Simulation summary

Compound, Space group, System, Method, Remark, Surface energy [J m-2]
monoclinic Ba2ZnSn intermetallic, #11, "(010) face, 12.0 Å thick", DFT-r2SCAN, -, 0.57
tetragonal Zr2VMnGe2 (zirconium vanadium manganese germanide), #115, "(001) face, 21.2 Å thick", DFT (LDA), doubtful: it includes the strain energy of another functional's geometry, 2.04